DFT results

H3O⁺-mediated Si–N hydrolysis in the SiN_x cluster model Si(NH2)3-N(SiH3)2 in aqueous acid (3 additional explicit H₂O, etchant at 1 mol L⁻¹, associative reaction path) was studied in r²SCAN-D4/SMD//B3LYP-D4 (remark: this method missed its lab check; the change with temperature is unreliable; probably overstates the barrier, as another protonated group would leave first; ωB97M-V's Si-N barriers are far below those from measured etch rates), where its log10 of the Eyring rate per bond in s⁻¹ (80 °C, 1 mol/L of etchant) equals 2.2 and its log10 of the Eyring rate per bond in s⁻¹ (160 °C, 1 mol/L of etchant) equals 3.9.